Within r2SCAN+rVV10, Nb/N co-doped CaTiO$_{3}$ perovskite (1 Nb replacing Ti and 1 N replacing O per 8 f.u.) (zero-stress geometry in P1, lowest-energy atomic arrangement found, axes chosen so that a$_{pc}$ ≤ b$_{pc}$ ≤ c$_{pc}$) (remark: not checked against measurements) is found to have a lattice parameter a of 3.814 angstrom, a b lattice parameter of 3.823 angstrom, a cell length c of 3.850 angstrom, a V per formula unit of 56.14 Å³, a mean octahedron–anion–octahedron bond angle of 153.6 ° and a maximum deviation of the cell angles from 90° of 1.0 °.